Calculated properties

When the short-circuited W(110)/Pca2_1-ZrO<sub>2</sub>(001)/W(110) heterostructure (8 cation planes thick, bcc W strained to fit the film, abrupt single-domain model, polarization counted from cubic fluorite, with 1/2 O added and 1/2 H added for each outermost cation at its top interface, polarized away from the top interface, planes counted from the interface that the polarization points away from) is calculated with r²SCAN+rVV10 (remark: not checked against measurements), the average Bader charge of the cations in cation plane 1 is 2.63 e, the average Bader charge of the cations in cation plane 2 is 2.68 e, the average Bader charge of the cations in cation plane 3 is 2.68 e, the average Bader charge of the cations in cation plane 4 is 2.68 e, the average Bader charge of the cations in cation plane 5 is 2.68 e and the average Bader charge of the cations in cation plane 6 is 2.68 e.